Simulation summary

Crystal; Symmetry; Case; Functional; Remark; Result
Nb4CoIr3; Pm, monoclinic; -; MACE-MPA-0 (machine-learned potential); doubtful: the cell and its end members may not have kept one structure; energy of mixing from NbCo and NbIr in the Pnma structure 12.62 meV/atom
L21 ZrCu2In; -; (110) facet, film 6.7 angstroms in thickness; HSE06; -; theoretical band gap 0.00 eV